First-principles data

| Crystal | Space group | System | Theory | Remark | Result |
|---|---|---|---|---|---|
| hydrogen-terminated Si(001)-2×1 surface, in-plane strain +1.5% (positive = tensile) | - | reaction Si3H8(g) + H* → SiH3* + Si2H6(g) (exchange with a surface group; the molecule's Si atom gives one of its own H atoms to the leaving group, and takes the surface's) at a surface Si atom, in-plane supercell area 2.44 nm² | r2SCAN+rVV10 | - | zero-point correction to the adsorption energy before reaction 0.04 eV; zero-point correction to the reaction energy (from the separated reactants to the separated products) 0.00 eV |
| coherent epitaxial Ag layer on clean TaC(100) | - | - | PBEsol | the same calculation in r2SCAN+rVV10 missed its lab check on wetting | energy per atom to add monolayer 1 from the unstrained bulk metal (negative if it wets) 0.46 eV; energy per atom to add monolayer 2 from the unstrained bulk metal -0.11 eV; energy per atom to add monolayer 3 from the unstrained bulk metal -0.02 eV; change in surface energy from the first monolayer, against the bulk metal 0.74 J/m²; binding energy per atom of the first monolayer against free atoms (positive if bound) 2.63 eV |
| α-quartz silicon dioxide | - | Si-site Re, total magnetization (μB): 4 for q = -1, 3 for q = -2, metastable minimum for q = -1 | r2SCAN | a lower electronic state was found; from an extrapolated curve; such values missed their lab check | relaxation energy (charge -2, from the geometry of charge -1) 2.66 eV |
| amorphous In-Ga-Zn oxide (In:Ga:Zn = 4:2:3) | - | In atom (bonded to 6 O; 3.99 Å from the defect) at an O vacancy (charge +2; the missing O was bonded to 1 In, 1 Ga and 1 Zn; nearest metals Zn at 2.2 Å, In at 2.2 Å, Ga at 2.3 Å, Zn at 3.3 Å and In at 3.4 Å) | r2SCAN | not checked against measurements; a learned potential made the glass; without the cell's charged background, about 0.2 eV higher per unit of positive charge; with the core hole its sign may differ | initial-state In 1s binding-energy shift (relative to its element's mean in the defect-free film) -0.44 eV; initial-state In 1s binding-energy shift (relative to the same atom without the defect) -0.05 eV |
| gaseous CrF5⁺ | - | singlet, in loosely held pieces, cation of: chromium pentafluoride | ωB97X-D3(BJ) | a ground state's spin is unsure | zero-point energy 0.302 eV; lowest harmonic wavenumber 36 cm-1; highest harmonic wavenumber 962 cm-1 |
| Ir3Y | R-3m | relaxed using the r2SCAN functional | LAK | - | ballistic conductance per area (across the (0001) plane) 0.507 ×10¹⁵ S/m²; ballistic conductance per area (across the (10-10) plane) 0.455 ×10¹⁵ S/m²; ballistic conductance per area (across the (11-20) plane) 0.453 ×10¹⁵ S/m²; ballistic conductance per area (across the (10-11) plane) 0.459 ×10¹⁵ S/m² |
| titanium disilicide (TiSi2) | Fddd | Ti-site W, rich limits from the elemental reference phases or the onset of spontaneous vacancy formation, neglecting secondary compound phases | PBEsol on r2SCAN geometries | not checked against measurements | solution energy (Ti-rich, W from bulk W) 0.52 eV; solution energy (Si-rich, W from bulk W) -1.49 eV |
| loss of one H atom from adsorbed CH3CH2CH2CH3 to the Ru(0001) surface, leaving CH3CH2CH2CH2* and H* | - | - | RPBE//rev-vdW-DF2 | the reactant is unbound in this method, so this means little | activation barrier from the adsorbed reactant 0.88 eV |
| gaseous ZrEt4 | - | name: tetraethylzirconium | binary-encounter-Bethe (BEB) theory on Hartree-Fock orbitals with an ωB97M-V threshold | not checked against measurements; Hartree-Fock's electronic state may differ from DFT's | peak total electron-impact ionization cross section 28.3 Å²; electron energy at the peak of the ionization cross section 71 eV |
| IGZO (InGaZnO4) | P2/m | O-site Se, ordered cation arrangement, at the O site with 2 Ga and 2 Zn nearest neighbours, mean distance 2.03 Å, net magnetization 1 μB in charge state +1 and 0 μB in charge state 0, metastable structure in charge state 0 | HSE06 | one charge is never the lowest (negative U); such values missed their lab check | relaxation energy (charge +1, from the geometry of charge 0) 0.71 eV; Huang Rhys factor (charge +1, from the geometry of charge 0) 22; effective phonon energy (charge +1, along the +1/0 configuration coordinate) 24 meV; relaxation energy (charge 0, from the geometry of charge +1) 0.79 eV; Huang Rhys factor (charge 0, from the geometry of charge +1) 25; effective phonon energy (charge 0, along the +1/0 configuration coordinate) 25 meV |
| NH3* on Ru/Si-terminated RuSi(110) (CsCl-type) | - | slab cell with a surface area of 0.97 nm² | r2SCAN+rVV10//rev-vdW-DF2 | not checked against measurements | mean adsorption energy per adsorbate (negative if bound) (1.0 per nm²) -1.10 eV; mean adsorption energy per adsorbate (negative if bound) (2.1 per nm²) -1.03 eV; mean adsorption energy per adsorbate (negative if bound) (3.1 per nm²) -0.93 eV; mean adsorption energy per adsorbate (negative if bound) (4.1 per nm²) -0.87 eV; mean adsorption energy per adsorbate (negative if bound) (5.1 per nm²) -0.75 eV; mean adsorption energy per adsorbate (negative if bound) (6.2 per nm²) -0.65 eV |
| H-passivated Si0.75Ge0.25(001)-2×1, except at the reaction site, pseudomorphic to Si with −1.0% in-plane strain | - | reaction SiHCl3(g) → SiHCl2* + Cl* (dissociative adsorption; SiHCl2 goes to the Ge atom and Cl to the Si atom) at the two atoms of one dimer (bare Si and bare Ge), in-plane supercell area 2.36 nm² | transition-state theory on HSE06-D3(BJ)//r2SCAN+rVV10 | r2SCAN+rVV10 missed its lab check on barriers; one random arrangement of the alloy | log10 of the rate constant of crossing the barrier in s⁻¹ (from the adsorbed state, 800 °C) 10.6; log10 of the rate constant of crossing the barrier in s⁻¹ (from the adsorbed state, 1000 °C) 10.7 |
| CH2C(CH2)NH2 bound to the (001) face of β-Mo2N terminated by both molybdenum and nitrogen | - | - | rev-vdW-DF2 | the program warned about an electronic state | net Bader charge on the adsorbate -0.62 e; work function change on adsorption (one adsorbate per 1.08 nm²) -0.64 eV; highest harmonic wavenumber of the adsorbate 3425 cm-1 |
| silicon carbide (SiC) | P63mc | IDB* inversion domain boundary on (11-20) | r2SCAN | - | expansion normal to the fault 0.031 Å |
| Si-site vacancy in a freestanding two-dimensional MoSi2N4 monolayer | - | - | HSE06 | such sites, shapes and spins missed their lab check | net spin moment (charge -1) 1 μB |
| gaseous InMe2(hfac) | - | name: (hexafluoroacetylacetonato)dimethylindium | ωB97M-V//ωB97X-D3(BJ) | - | change in the cation's energy on relaxing from the neutral's geometry -0.56 eV; change in the anion's energy on relaxing from the neutral's geometry -0.56 eV |
| aqueous cleavage of the Si-O bond of Si(C2H5)(OH)2-OSiH3 (a cluster model of a low-k film or a silane's monolayer) by HF2⁻ | - | 3 additional explicit H₂O, etchant at 1 mol L⁻¹, associative reaction path | PBE0-D3(BJ)/SMD//B3LYP-D4 | this method missed its lab check; a lower path may exist | Gibbs energy barrier at 25 °C (largest rise from the reactants or any minimum reached first) 68.2 kJ/mol; log10 of the Eyring rate per bond in s⁻¹ (25 °C, 1 mol/L of etchant) 0.8 |
| cyclo[CCHCHCHCH]/TiSi(210) (Si termination, b < c < a) | - | - | r2SCAN+rVV10//rev-vdW-DF2 | the same calculation in rev-vdW-DF2 missed its lab check | formation energy (against CH4(g) and H2(g)) 5.58 eV |
| the gas-phase reaction Hf(CH3O)3Cp + cyclo[OSiH2OSiH2] → Hf(OSiH2OSiH2(cyclo[CHCHCHCHCH]))(CH3O)3 | - | second reactant: a molecular model of a siloxane ring of two Si; surface modeled: silica | r2SCAN-D4//ωB97X-D3(BJ) | not checked against measurements | reaction enthalpy at 298 K -80.2 kJ/mol |
| 2H-WS2 (P63/mmc) substitutionally doped with phosphorus to 7.7×10²⁰ cm⁻³ (2.08% of the sulfur sites) | - | layered bulk crystal, periodic neutral dopants, pristine r2SCAN+rVV10 cell, no SOC | r2SCAN on r2SCAN+rVV10 geometries | the same calculation in HSE06 missed its lab check | optical effective mass of the holes 0.828 m_e; unscreened plasma energy 1.13 eV |
| the reaction NH2* → NH* + H* on Al/Sc-terminated Al3Sc(111) | - | - | harmonic transition-state theory on RPBE//rev-vdW-DF2 | - | log10 of the forward rate constant in s⁻¹ (200 °C) 3.2; log10 of the forward rate constant in s⁻¹ (300 °C) 4.9; log10 of the forward rate constant in s⁻¹ (400 °C) 6.2; log10 of the backward rate constant in s⁻¹ (300 °C, per site at unit coverages) 0.0 |
| gaseous tetraethoxygermane (Ge(OEt)4) | - | Ge atom (bonded to 4 O), one molecule in free space | HSE06 ΔSCF on r2SCAN+rVV10 geometries | a 3p hole stands in for the 3d one | core-level Ge 3d5/2 binding energy (from the vacuum level, calibrated to one measured line) 37.22 eV; core-level Ge 3d5/2 binding-energy shift (relative to Ge bonded to 4 H in gaseous GeH4) 0.37 eV |
| amorphous multicomponent oxide with In, Ga and Zn cations in a mole ratio of 4:1:1 | - | O atom (bonded to 1 In and 3 Zn; 3.78 Å from the defect) at interstitial H (charge +1; as a hydroxyl; nearest metals Zn at 2.2 Å, Zn at 2.3 Å, In at 2.7 Å, In at 2.7 Å and In at 2.8 Å) | HSE06 on r2SCAN geometries | such values missed their lab check; a learned potential made the glass; includes a lasting rearrangement of the glass | quadrupole coupling C_Q of ¹⁷O -2.12 MHz |
| gaseous Ca(O2CH) | - | name: (formato)calcium | ωB97X-D3(BJ) | - | zero-point energy 0.631 eV; lowest harmonic wavenumber 207 cm-1; highest harmonic wavenumber 3043 cm-1 |